DFT results

Crystal, Symmetry, Functional, Distance to the next valence band [eV]
KLiMgCl₄, "P2₁/m, monoclinic", r2SCAN+rVV10, 0.11